{"formula": "silicon carbide (SiC)", "sg": "P63mc", "case": "S on Si's site at the stacking fault (4,1) on (0001), 4H polytype, Zhdanov notation read towards the Si face, charge state 0", "xc": "PBEsol on rescaled r²SCAN geometries (VASP)", "remark": "not checked against measurements; a lower structure may be missing", "segregation energy (on the site nearest the fault plane, negative if bound, from the bulk's cubic site) [eV]": -0.126}
{"formula": "BPSG (Si28B6P4O75 model, Si:B:P = 14:3:2)", "case": "reaction B-O + H2O → B-OH + H-O of one molecule with one B-O bond, mean of representative bonds, n = 3", "xc": "rev-vdW-DF2 on r²SCAN+rVV10 geometries", "remark": "barely checked against measurements; the glass is a bond-switching model; probably about 0.2 eV too low, to judge by coupled cluster on molecules", "transition-state energy (relative to the free gas and the empty glass) [eV]": 0.81, "activation barrier (from the molecule's lowest state beside the bond) [eV]": 1.27}
{"formula": "interstitial oxygen in low-density amorphous InGaZnO4 (5.24 g/cm³)", "case": "site forming a peroxide in charge state 0, one O bonded to two Ga (1.94 and 1.97 Å), the other to Zn (1.97 Å) and In (2.34 Å)", "xc": "DFT-r2SCAN", "remark": "a learned potential made the glass; not checked against measurements, and a related check on crystals missed; the RPA puts such levels lower in energy; one site in one model; includes a lasting rearrangement of the glass", "transition level below conduction band (0/-2) [eV]": 0.75}
{"formula": "the gas-phase dissociation Rh(EtCp)(C2H4)⁺ → Rh(C2H4)⁺ + EtCp", "xc": "ωB97M-V//ωB97X-D3(BJ)", "remark": "not checked against measurements", "dissociation energy at 0 K [eV]": 3.75}